| Compound | Case | Functional | Remark | Binding energy Eb of the tungsten 4f7/2 level with respect to the Fermi energy after calibration to one experimental line [eV] | EB(W 4f7/2) − EB(substrate W 4f7/2) [eV] |
|---|---|---|---|---|---|
| clean W(110) | surface W atom (bonded to 10 W, and to C of the adsorbate; level with the adsorbate-free surface's top heavy atom; one of 2 alike) beside intact adsorbed benzene, adsorbed at an areal density of 0.88/nm² | RPBE ΔSCF on r2SCAN+rVV10 geometries | its lab check passed, but had no case like this | 31.17 | -0.22 |